Calculated properties

We ran r2SCAN+rVV10 on a substrate-free Hf0.5Zr0.5O2 film 7 cation layers thick, cut parallel to the (010) plane of the monoclinic P21/c crystal (Hf and Zr in alternate planes, bare) (remark: not checked against measurements) and found that its mean cation–anion bond length in cation layer 1 (numbered from the surface, average of the two faces) is 2.084 Å, its mean cation–anion bond length in cation layer 2 (numbered from the surface, average of the two faces) is 2.136 Å, its mean cation–anion bond length in cation layer 3 (numbered from the surface, average of the two faces) is 2.130 Å and its mean cation–anion bond length in cation layer 4 (numbered from the surface, average of the two faces) is 2.134 Å. We ran r2SCAN+rVV10 on an unsupported (011) nanosheet comprising 8 cationic layers of orthorhombic Pca21-ZrO2 (polar axis c, with 1 HCl taken up on each face per 38 Å² cell) (remark: not checked against measurements; it may have no barrier to the lower form; only metastable) and found that its mean nearest-neighbor cation–anion distance in cation layer 1 from the polarization's positive face is 2.140 Å, its mean nearest-neighbor cation–anion distance in cation layer 2 from the polarization's positive face is 2.156 Å, its mean nearest-neighbor cation–anion distance in cation layer 3 from the polarization's positive face is 2.126 Å, its mean nearest-neighbor cation–anion distance in cation layer 4 from the polarization's positive face is 2.133 Å, its mean nearest-neighbor cation–anion distance in cation layer 5 from the polarization's positive face is 2.129 Å and its mean nearest-neighbor cation–anion distance in cation layer 6 from the polarization's positive face is 2.134 Å. We ran r2SCAN+rVV10 on a substrate-free HfO2 film 6 cation layers thick, cut parallel to the (111) plane of the monoclinic P21/c crystal (bare) (remark: not checked against measurements) and found that its mean cation–anion bond length in cation layer 1 (numbered from the surface, average of the two faces) is 2.100 Å, its mean cation–anion bond length in cation layer 2 (numbered from the surface, average of the two faces) is 2.122 Å and its mean cation–anion bond length in cation layer 3 (numbered from the surface, average of the two faces) is 2.124 Å. We ran r2SCAN+rVV10 on a free-standing (101) film of 5 cation layers cut from anatase (I41/amd) TiO2 (bare) (remark: not checked against measurements) and found that its mean cation–anion bond length in cation layer 1 (numbered from the surface, average of the two faces) is 1.918 Å, its mean cation–anion bond length in cation layer 2 (numbered from the surface, average of the two faces) is 1.943 Å and its mean cation–anion bond length in cation layer 3 (numbered from the surface, average of the two faces) is 1.943 Å. When a freestanding (100)-oriented film of θ-phase Al2O3 (C2/m, 6 cation layers thick) (indexed on a 11.8 × 2.9 × 5.6 Å cell, at +2% biaxial strain, bare) is calculated with r2SCAN+rVV10 (remark: not checked against measurements), the mean cation–anion bond length in cation layer 1 (numbered from the surface, average of the two faces) is 1.854 Å, the mean cation–anion bond length in cation layer 2 (numbered from the surface, average of the two faces) is 1.860 Å and the mean cation–anion bond length in cation layer 3 (numbered from the surface, average of the two faces) is 1.861 Å.